| Crystal | Space group | System | Method | Remark | Result |
|---|---|---|---|---|---|
| gas-phase reaction WF6 + Si(OCH3)(OSiH3)3 → W(CH3O)F5 + SiF(OSiH3)3 | - | second reactant: a molecular model of a methoxy group; surface modeled: silica | ωB97M-V//ωB97X-D3(BJ) | - | Eckart κ(T) for the highest transition state at T = 100 °C 1; Eckart κ(T) for the highest transition state at T = 200 °C 1; Eckart κ(T) for the highest transition state at T = 300 °C 1; Eckart κ(T) for the highest transition state at T = 400 °C 1 |
| periodic (111) heterostructure of alternating B1-phase MgO and CaO layers | - | 1 and 1 cation planes in turn, stress-free, space group R-3m, pseudocubic axes a ≤ b ≤ c | PBEsol on r2SCAN+rVV10 geometries | this method missed its lab check | a-axis high-frequency permittivity ε<sub>∞</sub> 3.66; high-frequency dielectric constant along b 3.66; ε<sub>∞</sub> along c 3.66 |
| bare Mo(110) versus α-cristobalite SiO2(101) with 4.9 Si-H per nm² | - | initial uptake of MoCl5 after the inhibitor (dimethylamino)trimethylsilane (100 Pa; a full layer wherever it stays), precursor at 10 Pa | transition-state theory on r2SCAN+rVV10 (no better than guessing on published processes) | this method missed its lab check on sticking probabilities; first steps on ideal surfaces, not a film's selectivity; the limits are for a further step that takes 1 s or no time; this approach missed its lab check on selectivity; uptake on Mo(110) may be too high | lower limit of log10 of the uptake rate on Mo(110) over that on H-terminated cristobalite (250 °C) 9; lower limit of log10 of the uptake rate on Mo(110) over that on H-terminated cristobalite (400 °C) 8; lower limit of log10 of the uptake rate on Mo(110) over that on H-terminated cristobalite (550 °C) 7.4; upper limit of log10 of the uptake rate on Mo(110) over that on H-terminated cristobalite (250 °C) 13.2; upper limit of log10 of the uptake rate on Mo(110) over that on H-terminated cristobalite (400 °C) 11.3; upper limit of log10 of the uptake rate on Mo(110) over that on H-terminated cristobalite (550 °C) 10.1 |
| α-cristobalite SiO<sub>2</sub>(101) surface with 4.9 single silanol groups per nm² | - | band of the O-H stretch of OH bonded to Hf (the 2nd highest in wavenumber of 3 such; one mode per cell) at the reacting site before the step Hf-O-H* + ZrCl4 → Hf-O-ZrCl3* + HCl (earlier: HfCl4 binds at O-H and loses Cl as HCl, then H2O replaces the grafted group's Cl with OH, releasing HCl (three times)), 1.6 nm² cell | DFT (PBEsol) | - | average interatomic distance in the bonds that stretch 0.969 angstrom |
| bare, unpassivated (0001) surface of the α polymorph of Al<sub>2</sub>O<sub>3</sub> | - | Si atom (in C4H12NSi; bonded to 2 C and N, and to O of the surface) of the adsorbed product of the step SiMe2(NMe2)2 → SiMe2(NMe2)* + NMe2*, coverage 0.73 per nm² | r2SCAN ΔSCF on r2SCAN+rVV10 geometries | its lab check passed, but had no case like this; the product may have lower forms | Si 2p3/2 XPS peak position on a binding-energy scale zeroed at the adsorbate-free surface's vacuum level and calibrated with one measured line 106.64 eV |
| monoclinic ZrO<sub>2</sub> | P2<sub>1</sub>/c | C dopant on an O site (C<sub>O</sub>), charge -1, spin 1/2, on the O site with 4 Zr at a mean 2.21 Å, about C1 symmetry, nucleus: Zr with 6 O at 2.05 to 2.31 Å and 1 C at 2.28 Å, 2.28 Å from the atom with the most spin | DD-PBE0 on HSE06 geometries | this charge is never the stable one; the isotropic part is numerically unsure by about 3 MHz; the isotropic part lacks core polarization | a<sub>iso</sub>(⁹¹Zr) -82.0 MHz |
| O-covered Mo(110) (0.50 ML, threefold sites, 2×1) | - | C atom (bonded to 3 H and C; 2.9 Å above the adsorbate-free surface's top heavy atom) of intact adsorbed AlEt3, coverage 0.89 per nm² | r2SCAN ΔSCF on r2SCAN+rVV10 geometries | not checked against measurements; at best metastable, as a reacted form is lower | core-level C 1s binding-energy shift (relative to C bonded to 3 H and C in gaseous AlEt3, after adding the adsorbate-free surface's work function) -1.03 eV; initial-state part of the C 1s shift (relative to C bonded to 3 H and C in gaseous AlEt3, after adding the adsorbate-free surface's work function) 0.57 eV; final-state (screening) part of the C 1s shift (relative to C bonded to 3 H and C in gaseous AlEt3, after adding the adsorbate-free surface's work function) -1.60 eV |
| diamond cubic Si | - | Sn-Fe pair (Sn<sub>Si</sub>–Fe<sub>i</sub>), charge +1, spin 3/2, about C2v symmetry, nucleus: Fe with 9 Si at 2.42 to 2.79 Å and 1 Sn at 2.76 Å, part of the defect and with the most spin | DD-PBE0 on HSE06 geometries | transition-metal guests' couplings missed their lab check; the orbital term is left out, and may be large | ⁵⁷Fe isotropic HFC constant -12.6 MHz; anisotropic ⁵⁷Fe hyperfine coupling constant b (A∥ = a + 2b) -2.21 MHz |